DFT results

When aluminum- and yttrium-doped Pca2_1 ZrO2 with the two dopants on 3.12% and 3.12% of the cation sites respectively and 1.56% of the O sites vacant for charge compensation (zero stress, single Zr30AlYO63 SQS, homogeneous polarization switching via Pbcm, O ions crossing the cation planes) is calculated with r2SCAN+rVV10 (remark: this method missed its lab check; real films switch at far lower fields), the intrinsic coercive field from the path's steepest slope (forward) is 12.0 MV/cm and the intrinsic coercive field from the path's steepest slope (backward) is 11.9 MV/cm.
When polar orthorhombic (Pca21) ZrO2 with Ca on 3.12% of the cation sites and compensating vacancies on 1.56% of the O sites (stress-free, one quasi-random Zr31CaO63 cell, uniform polarization reversal through the tetragonal structure) is calculated with r2SCAN+rVV10 (remark: this method missed its lab check; real films switch at far lower fields), the intrinsic coercive field from the path's steepest slope (forward) is 7.9 MV/cm and the intrinsic coercive field from the path's steepest slope (backward) is 5.8 MV/cm.
When polar orthorhombic (Pca21) ZrO2 with Al on 6.25% of the cation sites and F on 3.12% of the anion sites (stress-free, one quasi-random Zr30Al2O62F2 cell, uniform polarization reversal with oxygen crossing the cation planes, through Pbcm) is calculated with DFT (PBEsol) (remark: the same calculation in r2SCAN+rVV10 missed its lab check; real films switch at far lower fields), the intrinsic coercive field from the path's steepest slope (forward) is 13.6 MV/cm and the intrinsic coercive field from the path's steepest slope (backward) is 11.4 MV/cm.
We ran DFT-LDA on polar orthorhombic (Pca21) HfO2 with La on 6.25% of the cation sites and Nb on 6.25% of the cation sites (stress-free, one quasi-random Hf28La2Nb2O64 cell, uniform polarization reversal with the polar and spacer layers swapping roles) (remark: the same calculation in r2SCAN+rVV10 missed its lab check; another path to the same state is lower; real films switch at far lower fields) and found that its intrinsic coercive field from the path's steepest slope (forward) is 15.3 MV/cm and its intrinsic coercive field from the path's steepest slope (backward) is 16.8 MV/cm.
When Gd,F-codoped polar orthorhombic Hf0.5Zr0.5O2 (Pca2₁) with Gd on 6.25% of cation sites and F on 3.12% of anion sites (zero stress, one Hf15Zr15Gd2O62F2 SQS supercell, coherent switching path through the t-phase) is calculated with r2SCAN meta-GGA (remark: the same calculation in r2SCAN+rVV10 missed its lab check; real films switch at far lower fields), the intrinsic coercive field from the path's steepest slope (forward) is 12.3 MV/cm and the intrinsic coercive field from the path's steepest slope (backward) is 11.0 MV/cm.
When wurtzite GaN alloyed with Zn and Ta at 8.33% and 4.17% of the cation sites, respectively (zero stress, single Ga42Zn4Ta2N48 SQS, homogeneous polarization switching via the nonpolar h-BN-like phase) is calculated with r2SCAN meta-GGA (remark: the same calculation in r2SCAN+rVV10 missed its lab check; real films switch at far lower fields), the intrinsic coercive field from the path's steepest slope (forward) is 33.0 MV/cm and the intrinsic coercive field from the path's steepest slope (backward) is 33.8 MV/cm.
When Pca2₁ Hf0.5Zr0.5O2 (film orientation (001), biaxial strain +2%, one Hf16Zr16O64 SQS, switching path: uniform, polar ↔ spacer layer swap) is calculated with DFT (PBEsol) (remark: the same calculation in r2SCAN+rVV10 missed its lab check; real films switch at far lower fields), the intrinsic coercive field from the path's steepest slope (forward) is 34.2 MV/cm and the intrinsic coercive field from the path's steepest slope (backward) is 31.3 MV/cm.
We ran DFT (PBEsol) on wurtzite AlN containing 8.33 at.% lutetium relative to total cations (zero stress, single Al44Lu4N48 SQS, homogeneous polarization switching via the nonpolar h-BN-like phase) (remark: the same calculation in r2SCAN+rVV10 missed its lab check; real films switch at far lower fields) and found that its intrinsic coercive field from the path's steepest slope (forward) is 23.4 MV/cm and its intrinsic coercive field from the path's steepest slope (backward) is 23.4 MV/cm.
When polar orthorhombic (Pca21) Hf0.5Zr0.5O2 with Y on 6.25% of the cation sites and compensating vacancies on 1.56% of the O sites ((111) film at +3% biaxial strain, one quasi-random Hf15Zr15Y2O63 cell, uniform polarization reversal with oxygen crossing the cation planes, through Pbcm) is calculated with DFT-LDA (remark: the same calculation in r2SCAN+rVV10 missed its lab check; real films switch at far lower fields), the intrinsic coercive field from the path's steepest slope (forward) is 20.9 MV/cm and the intrinsic coercive field from the path's steepest slope (backward) is 19.2 MV/cm.
We ran DFT (PBEsol) on polar o-ZrO2 co-doped on the cation sublattice with Lu (12.5%) and Ta (12.5%) (zero stress, single Zr24Lu4Ta4O64 SQS, homogeneous polarization switching via Pbcm, O ions crossing the cation planes) (remark: the same calculation in r2SCAN+rVV10 missed its lab check; real films switch at far lower fields) and found that its intrinsic coercive field from the path's steepest slope (forward) is 15.5 MV/cm and its intrinsic coercive field from the path's steepest slope (backward) is 16.3 MV/cm.
When wurtzite-type Al0.75Sc0.25N containing Ti at 12.5% of cation sites and charge-balancing cation vacancies at 4.17% of cation sites (zero stress, single Al28Sc12Ti6N48 SQS, homogeneous polarization switching via the nonpolar h-BN-like phase) is calculated with DFT (PBEsol) (remark: the same calculation in r2SCAN+rVV10 missed its lab check; real films switch at far lower fields), the intrinsic coercive field from the path's steepest slope (forward) is 4.0 MV/cm and the intrinsic coercive field from the path's steepest slope (backward) is 3.8 MV/cm.
When Ga-substituted polar orthorhombic Hf0.5Zr0.5O2 with Ga on 6.25% of cation sites and 1.56% of the O sites vacant to compensate it (film orientation (111), biaxial strain -1%, one Hf15Zr15Ga2O63 SQS, switching path: uniform, polar ↔ spacer layer swap) is calculated with r2SCAN+rVV10 (remark: this method missed its lab check; real films switch at far lower fields), the intrinsic coercive field from the path's steepest slope (forward) is 6.5 MV/cm and the intrinsic coercive field from the path's steepest slope (backward) is 5.9 MV/cm.
When yttrium- and scandium-doped Pca2_1 HfO2 with the two dopants on 3.12% and 3.12% of the cation sites respectively and 1.56% of the O sites vacant for charge compensation (zero stress, single Hf30YScO63 SQS cell, homogeneous polarization switching with polar and spacer layers interchanged) is calculated with DFT (PBEsol) (remark: the same calculation in r2SCAN+rVV10 missed its lab check; another path to the same state is lower; real films switch at far lower fields), the intrinsic coercive field from the path's steepest slope (forward) is 17.4 MV/cm and the intrinsic coercive field from the path's steepest slope (backward) is 14.3 MV/cm.
When Pca2₁ ZrO2 ((111) film, biaxial strain ε = -3%, uniform switching, tetragonal pathway) is calculated with r2SCAN+rVV10 (remark: this method missed its lab check; the path passes a structure below both polar states; the tetragonal structure is distorted; real films switch at far lower fields), the intrinsic coercive field from the path's steepest slope (forward) is 10.1 MV/cm and the intrinsic coercive field from the path's steepest slope (backward) is 10.1 MV/cm.
When wurtzite AlN with a B cation site fraction of 25% and every dopant column along c fully occupied (zero stress, Al36B12N48 supercell, homogeneous polarization switching via the layered hexagonal phase) is calculated with r2SCAN meta-GGA (remark: the same calculation in r2SCAN+rVV10 missed its lab check; real films switch at far lower fields), the intrinsic coercive field from the path's steepest slope (forward) is 41.0 MV/cm and the intrinsic coercive field from the path's steepest slope (backward) is 41.0 MV/cm.
We ran DFT (PBEsol) on polar orthorhombic (Pca21) HfO2 with Mn on 3.12% of the cation sites and compensating vacancies on 1.56% of the O sites (stress-free, one quasi-random Hf31MnO63 cell, uniform polarization reversal with oxygen crossing the cation planes, through Pbcm) (remark: the same calculation in r2SCAN+rVV10 missed its lab check; real films switch at far lower fields) and found that its intrinsic coercive field from the path's steepest slope (forward) is 17.5 MV/cm and its intrinsic coercive field from the path's steepest slope (backward) is 17.5 MV/cm.